DFT results

Crystal & Space group & Theory & Result \\
\hline
Ba2PuPoO6 & C2/m & r²SCAN shifted to the HSE06 gap & calculated onset above band gap 0.67 eV; onset of direct absorption at 10 per μm 3.25 eV; direct absorption at 589 nm 0.00 per μm; efficiency of an ideal solar cell 0.5 μm thick by direct absorption 2.1 % \\
TiNb6Mo3 & P21/m & r2SCAN meta-GGA & energy of formation -0.07 eV per atom \\
SrNiPtGe2 & I-4m2 & r2SCAN meta-GGA & electrons per atom (filled shells, Ni 3d) 8.9; band centre from the Fermi level (filled shells, Ni 3d) -1.83 eV; electrons per atom (filled shells, Pt 5d) 9.1; band centre from the Fermi level (filled shells, Pt 5d) -3.99 eV; electrons per atom (filled shells, Ge 4s) 1.6; band centre from the Fermi level (filled shells, Ge 4s) -9.04 eV \\
C16H14O6 & Pba2 & r²SCAN+rVV10 & energy above hull 246 meV/atom; cohesive energy 5.12 eV/atom; density 1.58 g/cm³ \\